First-principles data

We ran r²SCAN with HSE06 band edges on a Li-on-Zn substitution in BeZn₂O₃ [Imm2] (remark: further charges may be stable) and found that its number of unpaired spins in charge state 0 is 1 and its number of unpaired spins in charge state -1 is 0.00.

When a Cr-on-Al substitution in Al₂Sr₃As₄ [C2/c] is calculated with r²SCAN+rVV10 with HSE06 band edges (remark: further charges may be stable), the number of unpaired spins in charge state +1 is 2, the number of unpaired spins in charge state 0 is 3, the number of unpaired spins in charge state -1 is 4 and the number of unpaired spins in charge state -2 is 5.

When C on O's site in Pb2O3 [P21/c] (site 4e at 0.06 0.07 0.36) is calculated with r²SCAN with HSE06 band edges (remark: further charges may be stable), the number of unpaired spins in charge state +4 is 0.00, the number of unpaired spins in charge state +3 is 1, the number of unpaired spins in charge state +2 is 0.00, the number of unpaired spins in charge state 0 is 0.00, the number of unpaired spins in charge state -1 is 1 and the number of unpaired spins in charge state -2 is 0.00.

When a Mg-on-Ga substitution in Ga₃InO₆ [Cm] (site 2a at 0.49 0 0.52) is calculated with r²SCAN with HSE06 band edges (remark: The perfect crystal gains by a distortion that a defect or a carrier set off in another calculation, so it is probably unstable at 0 K, and these numbers are for the undistorted form), the number of unpaired spins in charge state +2 is 1, the number of unpaired spins in charge state +1 is 0.00, the number of unpaired spins in charge state 0 is 1 and the number of unpaired spins in charge state -1 is 0.00.

When a vacant O site in Ta₆BaO₁₆ [Amm2] (site 2a at 0 0 0.19) is calculated with r²SCAN with HSE06 band edges (remark: further charges may be stable; By its imaginary polar vibration the perfect crystal would distort at 0 K, and these numbers are for the undistorted form), the number of unpaired spins in charge state +2 is 0.00 and the number of unpaired spins in charge state +1 is 1.

We ran r²SCAN with HSE06 band edges on interstitial Al in GaAl2N3 [Cm] (remark: further charges may be stable) and found that its number of unpaired spins in charge state +3 is 0.00, its number of unpaired spins in charge state +1 is 0.00, its number of unpaired spins in charge state 0 is 1 and its number of unpaired spins in charge state -1 is 0.00.

When a native O interstitial in Bi₂BaO₆ [P3̄1m] is calculated with r²SCAN with HSE06 band edges, the number of unpaired spins in charge state +4 is 0.00, the number of unpaired spins in charge state +3 is 1, the number of unpaired spins in charge state +2 is 0.00, the number of unpaired spins in charge state +1 is 1 and the number of unpaired spins in charge state 0 is 0.00.

When a vacant Ga site in CuAu-I AlGaAs₂ is calculated with r²SCAN with HSE06 band edges (remark: further charges may be stable), the number of unpaired spins in charge state +1 is 0.00, the number of unpaired spins in charge state -1 is 2, the number of unpaired spins in charge state -2 is 1 and the number of unpaired spins in charge state -3 is 0.00.

We ran r²SCAN with HSE06 band edges on a vacant Zn site in ZnSr₂O₃ [Pnma] (remark: further charges may be stable) and found that its number of unpaired spins in charge state +2 is 0.00, its number of unpaired spins in charge state +1 is 1, its number of unpaired spins in charge state -1 is 1 and its number of unpaired spins in charge state -2 is 0.00.

We ran r²SCAN with HSE06 band edges on a vacant W site in WYN₃ [P2₁/m] and found that its number of unpaired spins in charge state +4 is 0.00, its number of unpaired spins in charge state +2 is 0.00, its number of unpaired spins in charge state +1 is 1, its number of unpaired spins in charge state 0 is 0.00 and its number of unpaired spins in charge state -1 is 1.

When a Li-on-Be substitution in BeCN₂ [I4̄2d] is calculated with r²SCAN with HSE06 band edges (remark: further charges may be stable), the number of unpaired spins in charge state 0 is 1 and the number of unpaired spins in charge state -1 is 0.00.

When a Mg antisite on the W site in WMg₃N₄ [Pmn2₁] is calculated with r²SCAN with HSE06 band edges, the number of unpaired spins in charge state -3 is 1 and the number of unpaired spins in charge state -4 is 0.00.

When an Al-on-Ge substitution in SnGeO₄ [I4₁md] is calculated with r²SCAN with HSE06 band edges (remark: further charges may be stable), the number of unpaired spins in charge state 0 is 1 and the number of unpaired spins in charge state -1 is 0.00.

We ran r²SCAN+rVV10 with HSE06 band edges on a Na-on-In substitution in cubic indium(III) phosphide [F4̄3m] (remark: further charges may be stable) and found that its number of unpaired spins in charge state -1 is 1 and its number of unpaired spins in charge state -2 is 0.00.

When interstitial Te in V2Te2O9 [P21/c] is calculated with r²SCAN with HSE06 band edges, the number of unpaired spins in charge state +4 is 0.00, the number of unpaired spins in charge state +3 is 1, the number of unpaired spins in charge state +2 is 0.00 and the number of unpaired spins in charge state 0 is 2.

When a Ni-on-Zr substitution in ZrK₂Ge₂O₇ [C2/c] is calculated with r²SCAN with HSE06 band edges, the number of unpaired spins in charge state -4 is 2.

We ran r²SCAN with HSE06 band edges on a F-on-O substitution in PbUO₄ (lead uranate) [Pbcm] (site 8e at 0.3 0.09 0.58) and found that its number of unpaired spins in charge state +1 is 0.00 and its number of unpaired spins in charge state 0 is 1.

We ran r²SCAN+rVV10 with HSE06 band edges on Be vacancy in CdBeTe2 [I-42d] (remark: further charges may be stable) and found that its number of unpaired spins in charge state +2 is 0.00, its number of unpaired spins in charge state +1 is 1, its number of unpaired spins in charge state -1 is 1 and its number of unpaired spins in charge state -2 is 0.00.

When Se on Cd's site in Mg2CdSe3 [Cc] is calculated with r²SCAN+rVV10 with HSE06 band edges, the number of unpaired spins in charge state +2 is 0.00, the number of unpaired spins in charge state +1 is 1, the number of unpaired spins in charge state 0 is 0.00, the number of unpaired spins in charge state -1 is 1 and the number of unpaired spins in charge state -2 is 0.00.

When a Ni-on-Mg substitution in CdMg₃Te₄ [P4̄3m] is calculated with r²SCAN+rVV10 with HSE06 band edges, the number of unpaired spins in charge state +1 is 3, the number of unpaired spins in charge state 0 is 2 and the number of unpaired spins in charge state -1 is 1.

We ran r²SCAN+rVV10 with HSE06 band edges on Mn on Sn's site in alpha-SnSe [Pnma] and found that its number of unpaired spins in charge state 0 is 5.

We ran r²SCAN with HSE06 band edges on a vacant C site in wurtzite silicon carbide and found that its number of unpaired spins in charge state +2 is 0.00, its number of unpaired spins in charge state +1 is 1, its number of unpaired spins in charge state 0 is 0.00, its number of unpaired spins in charge state -1 is 1 and its number of unpaired spins in charge state -2 is 0.00.

When a vacant O site in inverse spinel magnesium gallate [Imma] (site 8i at 0.24 0.25 0.0) is calculated with r²SCAN with HSE06 band edges (remark: further charges may be stable), the number of unpaired spins in charge state +2 is 0.00, the number of unpaired spins in charge state +1 is 1 and the number of unpaired spins in charge state 0 is 0.00.

We ran r²SCAN with HSE06 band edges on a F-on-O substitution in monoclinic TaBiBa₂O₆ (site 8j at 0.03 0.27 0.31) (remark: The perfect crystal gains by a distortion that a defect or a carrier set off in another calculation, so it is probably unstable at 0 K, and these numbers are for the undistorted form) and found that its number of unpaired spins in charge state +1 is 0.00, its number of unpaired spins in charge state 0 is 1 and its number of unpaired spins in charge state -1 is 0.00.

We ran r²SCAN with HSE06 band edges on a Nb-on-Ti substitution in Ti₃GeO₈ [C222] (site 4k at 0.25 0.25 0.75) (remark: further charges may be stable) and found that its number of unpaired spins in charge state +1 is 0.00 and its number of unpaired spins in charge state 0 is 1.

When a vacant O site in NbAlBaO₅ [C2/c] (site 8f at 0.2 0.43 0.9) is calculated with r²SCAN with HSE06 band edges (remark: further charges may be stable), the number of unpaired spins in charge state +2 is 0.00 and the number of unpaired spins in charge state +1 is 1.

When a Si-on-vanadium substitution in WV₂O₈ [Cm] (site 2a at 0.38 0 0.21) is calculated with r²SCAN with HSE06 band edges (remark: further charges may be stable), the number of unpaired spins in charge state +3 is 0.00, the number of unpaired spins in charge state +2 is 1, the number of unpaired spins in charge state 0 is 1 and the number of unpaired spins in charge state -1 is 0.00.

We ran r²SCAN+rVV10 with HSE06 band edges on a Te antisite on the Cd site in CdAg₂SiTe₄ [I4̄2m] and found that its number of unpaired spins in charge state +1 is 1, its number of unpaired spins in charge state 0 is 0.00, its number of unpaired spins in charge state -1 is 1 and its number of unpaired spins in charge state -2 is 0.00.

We ran r²SCAN with HSE06 band edges on a C interstitial defect in cubic yttria and found that its number of unpaired spins in charge state +4 is 0.00, its number of unpaired spins in charge state +3 is 1, its number of unpaired spins in charge state +2 is 0.00, its number of unpaired spins in charge state +1 is 1, its number of unpaired spins in charge state 0 is 2 and its number of unpaired spins in charge state -1 is 1.

When a Co-on-La substitution in hexagonal lanthana [P3̄m1] is calculated with r²SCAN with HSE06 band edges, the number of unpaired spins in charge state +4 is 0.00, the number of unpaired spins in charge state +3 is 1, the number of unpaired spins in charge state +2 is 0.00, the number of unpaired spins in charge state +1 is 5, the number of unpaired spins in charge state 0 is 4 and the number of unpaired spins in charge state -1 is 3.

When I on Te's site in AgAlTe2 [I-42d] is calculated with r²SCAN+rVV10 with HSE06 band edges, the number of unpaired spins in charge state +1 is 0.00, the number of unpaired spins in charge state 0 is 1 and the number of unpaired spins in charge state -1 is 0.00.

We ran r²SCAN with HSE06 band edges on Ti on Nb's site in InNbO4 [C2/m] (remark: further charges may be stable) and found that its number of unpaired spins in charge state 0 is 1 and its number of unpaired spins in charge state -1 is 0.00.